{"formula": "GeP3", "sg": "R-3m", "case": "(10-11) surface, 10.3 Å film", "xc": "DFT-PBE", "remark": "doubtful: it includes the strain energy of another functional's geometry", "surface energy [J/m²]": 0.4}
{"formula": "CoCu2", "sg": "Fm-3m", "case": "(311) surface, 8.2 Å film", "xc": "DFT-r2SCAN", "remark": "doubtful: it includes the strain energy of another functional's geometry", "surface energy [J/m²]": -0.2}
{"formula": "nickel (Ni)", "case": "(001) surface plane, 21.1 Å slab", "xc": "DFT-PBEsol", "remark": "doubtful: it includes the strain energy of another functional's geometry", "surface energy [J/m²]": 2.6, "experimental value": "Ni (Fm-3m): mean surface energy 2.28 J/m²"}
{"formula": "AgPdAl2", "sg": "Fm-3m", "case": "(110) surface, 6.6 Å film", "xc": "PET-OMat-S (machine-learned potential)", "surface energy [J/m²]": 0.8}
{"formula": "CaCrO4", "sg": "I41/amd", "case": "(110) surface, 10.4 Å film", "xc": "r2SCAN+rVV10", "remark": "doubtful", "surface energy [J/m²]": 0.7}
{"formula": "yttrium chromite (YCrO₃)", "sg": "Pnma", "case": "(100) surface plane, 11.2 Å slab", "xc": "DFT-PBE", "remark": "not the ground state", "surface energy [J/m²]": 1.4}
{"formula": "YAl₃N₄(100)", "sg": "C2/m", "case": "9.9 Å slab", "xc": "MACE-MPA-0 (machine-learned potential)", "surface energy [J/m²]": 1.7}
{"formula": "VAlBi(0001)", "sg": "P3₁12", "case": "12.1 Å slab", "xc": "vdW-DF-cx", "remark": "doubtful", "surface energy [J/m²]": 0.9}